Simulation summary

At the r2SCAN+rVV10 level, CrNbTe5 (P21/m) shows a formation energy per atom of -0.42 eV per atom.